Calculated properties

r2SCAN meta-GGA gives Rh2Al9 [P21/c] a mean phonon frequency ⟨ω⟩ for Rh atoms of 181 1/cm and a mean phonon frequency ⟨ω⟩ for Al atoms of 244 1/cm. r2SCAN+rVV10 and HSE06 predicts that CuMn₂InSe₄ [I4̄2m, #121] has a largest longitudinal component of the piezoelectric stress tensor in any direction of 0.14 C/m², a maximum longitudinal piezoelectric strain coefficient of 2.7 pC/N, a maximum shear piezoelectric coefficient d of 5.7 pC/N, an abs(d_h) of 0.0 pC/N, a piezoelectric voltage constant g_33 maximized over crystal orientation of 33.7 mV m/N and a maximum k_t² of 0.2 %. r2SCAN+rVV10 gives SbSe [P3̄m1, #164] a mean phonon frequency ⟨ω⟩ for Sb atoms of 96 1/cm and a mean phonon frequency ⟨ω⟩ for Se atoms of 113 1/cm. r2SCAN and r2SCAN+rVV10 gives GeAsS [Pnna, #52] a static relative permittivity of 10. HSE06 + spin-orbit coupling predicts that holes in defect chalcopyrite ZnGa2S4 [I-4] has a S at carrier concentration 1e+18 cm⁻³ and T = 600 K of 728 uV/K, a S at carrier concentration 1e+19 cm⁻³ and T = 600 K of 530 uV/K, a S at carrier concentration 1e+20 cm⁻³ and T = 600 K of 334 uV/K and a S at carrier concentration 1e+21 cm⁻³ and T = 600 K of 156 uV/K. r2SCAN meta-GGA gives KNaTiO3 [C2/c] (at 600 K) a lattice thermal conductivity of 2.2 W/mK, a lattice contribution to thermal conductivity in the isotopically pure limit of 2.2 W/mK, a phonon thermal conductivity for a grain size of 100 nm of 2.0 W/mK, a thermal diffusivity of the lattice of 0.81 mm²/s, an isochoric heat capacity per unit volume of 2.72 MJ/(m³ K) and a heat-capacity-weighted anharmonic phonon linewidth as a percentage of frequency of 7.4. r2SCAN and HSE06 predicts that gadolinium titanate [Cmc2₁, #36] has a band center of the strongest IR absorption of 293 1/cm, an integrated intensity of the strongest infrared absorption band of 1656 km/mol, an infrared intensity sum of 14117 km/mol and a largest ω_LO among the polar modes of 889 1/cm. r2SCAN meta-GGA gives CaScO(AsO₄) [C2/c, #15] a static relative permittivity of 15. r2SCAN meta-GGA gives Ca8P5Cl [I-4] (at 600 K) a κ_L along a in a single 100 nm grain of 1.0 W/mK, an intragrain lattice thermal conductivity along b for a grain size of 100 nm of 1.0 W/mK and a c-axis lattice thermal conductivity of a single 100 nm grain of 1.2 W/mK. r2SCAN and r2SCAN+rVV10 gives Cs2GeSe4 [C2/m] a static relative permittivity of 7. r2SCAN + spin-orbit coupling predicts that holes in the valence band of Cu₃AsSeS₃ [Cm, #8] (remark: The undoped crystal's own electrons and holes change the coefficient by 10 μV/K or more up to 10²⁰ per cm³ at 300 K, up to 10²¹ at 600 K and up to 10²¹ at 900 K, and the second set's often at heavier doping and lower temperature too. Those values hang on the overlap, and on giving electrons and holes the same relaxation time. r2SCAN can close a real gap. HSE06 gives these bands a gap of 0.39 eV) has a S at carrier concentration 1e+18 cm⁻³ and T = 600 K of 45 uV/K, a S at carrier concentration 1e+19 cm⁻³ and T = 600 K of 47 uV/K, a S at carrier concentration 1e+20 cm⁻³ and T = 600 K of 65 uV/K and a S at carrier concentration 1e+21 cm⁻³ and T = 600 K of 96 uV/K. r2SCAN + spin-orbit coupling predicts that holes in the valence band of SrAlH₅ [Pbcm, #57] has a S at carrier concentration 1e+18 cm⁻³ and T = 300 K of 449 uV/K, a S at carrier concentration 1e+19 cm⁻³ and T = 300 K of 257 uV/K, a S at carrier concentration 1e+20 cm⁻³ and T = 300 K of 120 uV/K and a S at carrier concentration 1e+21 cm⁻³ and T = 300 K of 117 uV/K. r2SCAN + spin-orbit coupling gives holes in the valence band of diindium pentatelluride(I) (remark: The undoped crystal's own electrons and holes change the coefficient by 10 μV/K or more up to 10¹⁸ per cm³ at 900 K, and the second set's often at heavier doping and lower temperature too. Those values hang on the gap, and on giving electrons and holes the same relaxation time. r2SCAN usually makes a gap too narrow. HSE06 gives these bands a gap of 1.22 eV) a S at carrier concentration 1e+18 cm⁻³ and T = 900 K of 410 uV/K, a S at carrier concentration 1e+19 cm⁻³ and T = 900 K of 503 uV/K, a S at carrier concentration 1e+20 cm⁻³ and T = 900 K of 311 uV/K and a S at carrier concentration 1e+21 cm⁻³ and T = 900 K of 124 uV/K. r2SCAN meta-GGA predicts that MgAlCrS₄ [Imma, #74] (at 300 K) has a phonon frequency below which 50% of the heat is carried of 67 1/cm and a phonon frequency below which 90% of the heat is carried of 197 1/cm. r2SCAN meta-GGA predicts that GaCr₄Se₈ [F4̄3m, #216] has a cell volume per atom of 22 Å3/atom. HSE06 + spin-orbit coupling predicts that holes in the valence band of Cu₂HgSiTe₂S₂ [C2, #5] has a S at carrier concentration 1e+18 cm⁻³ and T = 600 K of 522 uV/K, a S at carrier concentration 1e+19 cm⁻³ and T = 600 K of 330 uV/K, a S at carrier concentration 1e+20 cm⁻³ and T = 600 K of 180 uV/K and a S at carrier concentration 1e+21 cm⁻³ and T = 600 K of 108 uV/K.